Computed values

When AsGaB2N4 (Pm, #6) is calculated with PBEsol, the D(E) averaged from about 0.2 eV below to about 0.2 eV above EF is 0.032 states/eV per atom.

When CoNi3Ge2Si2 (Pm) (+1% uniaxial strain along [001]) is calculated with r²SCAN+rVV10, the D(E) averaged from about 0.2 eV below to about 0.2 eV above EF is 0.284 states/eV per atom.